DFT results

When orthorhombic RuCo₃Cu₄Au [Imm2] is calculated with PET-OMat-S (machine-learned potential), the modulus of rigidity (Hill average) is 58.94 GPa, the E_VRH is 158.3 GPa, the maximum phonon frequency at Γ (simulation cell) is 241.3 cm⁻¹, the νH is 0.343, the speed of sound (longitudinal, polycrystalline) is 4.795 km s⁻¹ and the polycrystalline shear wave velocity is 2.345 km s⁻¹. When monoclinic NiAgCu₂Al₆ [Cm] is calculated with PET-OMat-S (machine-learned potential), the modulus of rigidity (Hill average) is 54.13 GPa, the E_VRH is 138.3 GPa, the νH is 0.277, the speed of sound (longitudinal, polycrystalline) is 5.958 km s⁻¹, the polycrystalline shear wave velocity is 3.308 km s⁻¹ and the ΘD (elastic) is 441.9 K. We ran SevenNet-l3i5 (machine-learned potential) on MgSn3PbSe5 [Cm] and found that its modulus of rigidity (Hill average) is 20.16 GPa, its E_VRH is 52.51 GPa, its maximum phonon frequency at Γ (simulation cell) is 192.5 cm⁻¹, its energy of mixing ΔE_mix (reference states: MgPb₄Se₅ and MgSn₄Se₅, both in space group C2/m) is 1.289 meV atom⁻¹, its νH is 0.302 and its speed of sound (longitudinal, polycrystalline) is 3.437 km s⁻¹. We ran PET-MAD-S 1.6 (machine-learned potential) on triclinic Cs₆Sn₂Bi₃Sb₃ [P1] and found that its modulus of rigidity (Hill average) is 8.60 GPa, its E_VRH is 21.74 GPa, its maximum phonon frequency at Γ (simulation cell) is 148.3 cm⁻¹, its energy of mixing ΔE_mix (reference states: Cs₃SnSb₃ and Cs₃SnBi₃, both in space group Cm) is -1.014 meV atom⁻¹, its νH is 0.264 and its speed of sound (longitudinal, polycrystalline) is 2.285 km s⁻¹.